orthorhombic CuKS₃Zr (Cmcm) / r²SCAN / E_form -1.5 eV atom⁻¹
cubic Mn₂O₇Sc₂ (Fd-3m) / r²SCAN / E_form -2.9 eV atom⁻¹